- CdMgTe2 (Pmc21): r2SCAN+rVV10 shear modulus μ 13 GPa, modulus of elasticity in tension 35 GPa
- PbLi2S3 (Cmc21): r2SCAN+rVV10 shear modulus μ 13 GPa, modulus of elasticity in tension 35 GPa
- NiB (nickel monoboride) (P63/mmc): r2SCAN shear modulus μ 78 GPa, modulus of elasticity in tension 212 GPa
- VU2 (P6/mmm): r2SCAN shear modulus μ 145 GPa, modulus of elasticity in tension 341 GPa
- RhNb2B2H (P4/mbm): r2SCAN shear modulus μ 154 GPa, modulus of elasticity in tension 389 GPa
- RhLi (P-6m2): PBE shear modulus μ 48 GPa, modulus of elasticity in tension 125 GPa
- Ti2PbBaO6 (I4mm): r2SCAN shear modulus μ 56 GPa, modulus of elasticity in tension 140 GPa
- Mg3Ru (Pm-3m): r2SCAN shear modulus μ 44 GPa, modulus of elasticity in tension 110 GPa